DFT results

r2SCAN+rVV10 run on layered hexagonal (held flat) GaN with Sr on 8.33% of the cation sites and Zr on 8.33% of the cation sites, stress-free, one quasi-random Ga40Sr4Zr4N48 cell finished: effective coordination of Ga atoms = 3.6, mean bond distance of Ga to its bonded neighbours = 1.962 Å, effective coordination of Sr atoms = 4.7, mean bond distance of Sr to its bonded neighbours = 2.372 Å, effective coordination of Zr atoms = 4.6, mean bond distance of Zr to its bonded neighbours = 2.119 Å
r2SCAN+rVV10 run on wurtzite GaN with Lu on 8.33% of the cation sites, (0001) film at -1% biaxial strain, one quasi-random Ga44Lu4N48 cell finished: effective coordination of Ga atoms = 4.0, mean bond distance of Ga to its bonded neighbours = 1.942 Å, effective coordination of Lu atoms = 4.0, mean bond distance of Lu to its bonded neighbours = 2.134 Å, effective coordination of N atoms = 3.9, mean bond distance of N to its bonded neighbours = 1.950 Å
r2SCAN+rVV10 run on orthorhombic antipolar Hf₀.₅Zr₀.₅O₂ (space group No. 61, Pbca) containing gallium on 6.25% of its cation sites and charge-balancing oxygen vacancies on 1.56% of its O sites, on a (001) polar-phase template at 0% epitaxial strain, in its own energetically favored orientation, one Hf₁₅Zr₁₅Ga₂O₆₃ quasirandom configuration finished: effective coordination of Ga atoms = 5.1, mean bond distance of Ga to its bonded neighbours = 1.986 Å, effective coordination of Hf atoms = 6.8, mean bond distance of Hf to its bonded neighbours = 2.132 Å, effective coordination of Zr atoms = 6.7, mean bond distance of Zr to its bonded neighbours = 2.140 Å
r2SCAN+rVV10 run on rock salt-type GaN:In (25% of cations), fully relaxed, single Ga₃₆In₁₂N₄₈ SQS finished: effective coordination of Ga atoms = 5.1, mean bond distance of Ga to its bonded neighbours = 2.082 Å, effective coordination of In atoms = 5.8, mean bond distance of In to its bonded neighbours = 2.269 Å, effective coordination of N atoms = 5.0, mean bond distance of N to its bonded neighbours = 2.118 Å
r2SCAN+rVV10 run on Ga-substituted AlN in the zinc blende structure, with a Ga cation site fraction of 83.3%, fully relaxed, single Ga₄₀Al₈N₄₈ SQS finished: effective coordination of Ga atoms = 4.0, mean bond distance of Ga to its bonded neighbours = 1.944 Å, effective coordination of Al atoms = 4.0, mean bond distance of Al to its bonded neighbours = 1.891 Å, effective coordination of N atoms = 4.0, mean bond distance of N to its bonded neighbours = 1.934 Å
r2SCAN+rVV10 run on rock salt Ga0.75Sc0.25N with La on 4.17% of the cation sites, stress-free, one quasi-random Ga34Sc12La2N48 cell finished: effective coordination of Ga atoms = 4.3, mean bond distance of Ga to its bonded neighbours = 2.028 Å, effective coordination of Sc atoms = 5.6, mean bond distance of Sc to its bonded neighbours = 2.219 Å, effective coordination of La atoms = 6.5, mean bond distance of La to its bonded neighbours = 2.514 Å
r2SCAN+rVV10 run on layered hexagonal phase of GaN with a scandium cation fraction of 4.17%, constrained to stay flat, fully relaxed, single Ga₄₆Sc₂N₄₈ SQS finished: effective coordination of Ga atoms = 3.5, mean bond distance of Ga to its bonded neighbours = 1.942 Å, effective coordination of Sc atoms = 4.4, mean bond distance of Sc to its bonded neighbours = 2.094 Å, effective coordination of N atoms = 3.6, mean bond distance of N to its bonded neighbours = 1.947 Å
r2SCAN+rVV10 run on rock salt-type GaN:Ca,Zr (12.5% Ca, 12.5% Zr, relative to all cations), fully relaxed, single Ga₃₆Ca₆Zr₆N₄₈ SQS finished: effective coordination of Ga atoms = 4.3, mean bond distance of Ga to its bonded neighbours = 2.027 Å, effective coordination of Zr atoms = 5.3, mean bond distance of Zr to its bonded neighbours = 2.186 Å, effective coordination of Ca atoms = 5.7, mean bond distance of Ca to its bonded neighbours = 2.428 Å
r2SCAN+rVV10 run on layered hexagonal phase of GaN with an yttrium cation fraction of 4.17%, constrained to stay flat, fully relaxed, single Ga₄₆Y₂N₄₈ SQS finished: effective coordination of Ga atoms = 3.5, mean bond distance of Ga to its bonded neighbours = 1.944 Å, effective coordination of Y atoms = 4.5, mean bond distance of Y to its bonded neighbours = 2.209 Å, effective coordination of N atoms = 3.5, mean bond distance of N to its bonded neighbours = 1.949 Å
r2SCAN+rVV10 run on layered hexagonal phase of GaN with an yttrium cation fraction of 16.7%, constrained to stay flat, lattice-matched in plane to wurtzite (0001), biaxially strained by -1%, one SQS supercell (Ga₄₀Y₈N₄₈) finished: effective coordination of Ga atoms = 3.1, mean bond distance of Ga to its bonded neighbours = 1.854 Å, effective coordination of Y atoms = 4.1, mean bond distance of Y to its bonded neighbours = 2.186 Å, effective coordination of N atoms = 2.9, mean bond distance of N to its bonded neighbours = 1.870 Å
r2SCAN+rVV10 run on anatase TiO2 with 1 Ga for Ti and 1 Ta for Ti in 8 formula units, lowest arrangement found, stress-free, space group P-42m (remark: not checked against measurements) finished: Ga-site ECoN = 5.9, largest gallium shift from the ideal position = 0.00 Å, average Ta–ligand bond length = 1.971 Å, shortest Ta bond length = 1.951 Å, Ta-site ECoN = 5.9, largest tantalum shift from the ideal position = 0.00 Å
r2SCAN+rVV10 run on layered hexagonal phase of GaN with a scandium cation fraction of 25%, constrained to stay flat, lattice-matched in plane to wurtzite (0001), biaxially strained by 0%, one SQS supercell (Ga₃₆Sc₁₂N₄₈) finished: effective coordination of Ga atoms = 3.1, mean bond distance of Ga to its bonded neighbours = 1.860 Å, effective coordination of Sc atoms = 4.0, mean bond distance of Sc to its bonded neighbours = 2.043 Å, effective coordination of N atoms = 3.1, mean bond distance of N to its bonded neighbours = 1.894 Å
r2SCAN+rVV10 run on P42/nmc-phase Hf₀.₅Zr₀.₅O₂ whose cation sites are 12.5% Ga and whose O sites are 3.12% vacant, the vacancies compensating the dopant, on a (111) polar-phase template at +2% epitaxial strain, in its own energetically favored orientation, one Hf₁₄Zr₁₄Ga₄O₆₂ quasirandom configuration (remark: the tetragonal cell is distorted, and is tetragonal only on average) finished: effective coordination of Ga atoms = 4.4, mean bond distance of Ga to its bonded neighbours = 1.920 Å, effective coordination of Hf atoms = 6.3, mean bond distance of Hf to its bonded neighbours = 2.119 Å, effective coordination of Zr atoms = 6.5, mean bond distance of Zr to its bonded neighbours = 2.149 Å
r2SCAN+rVV10 run on antipolar orthorhombic Pbca HfO₂ with cation fractions of 12.5% gallium and 12.5% tantalum, fully relaxed, single Hf₂₄Ga₄Ta₄O₆₄ SQS finished: effective coordination of Ga atoms = 5.8, mean bond distance of Ga to its bonded neighbours = 2.050 Å, effective coordination of Hf atoms = 6.8, mean bond distance of Hf to its bonded neighbours = 2.127 Å, effective coordination of Ta atoms = 6.7, mean bond distance of Ta to its bonded neighbours = 2.045 Å
r2SCAN+rVV10 run on Ca-Zr codoped zincblende GaN with 4.17% and 4.17% of the cations replaced, respectively, fully relaxed, single Ga₄₄Ca₂Zr₂N₄₈ SQS finished: effective coordination of Ga atoms = 4.0, mean bond distance of Ga to its bonded neighbours = 1.950 Å, effective coordination of Zr atoms = 4.0, mean bond distance of Zr to its bonded neighbours = 2.058 Å, effective coordination of Ca atoms = 4.0, mean bond distance of Ca to its bonded neighbours = 2.227 Å
r2SCAN+rVV10 run on Ga-substituted wurtzite Al₀.₇₅Sc₀.₂₅N (50% cation-site substitution), fully relaxed, single Ga₂₄Sc₁₂Al₁₂N₄₈ SQS finished: effective coordination of Ga atoms = 4.0, mean bond distance of Ga to its bonded neighbours = 1.955 Å, effective coordination of Al atoms = 4.0, mean bond distance of Al to its bonded neighbours = 1.900 Å, effective coordination of Sc atoms = 4.0, mean bond distance of Sc to its bonded neighbours = 2.075 Å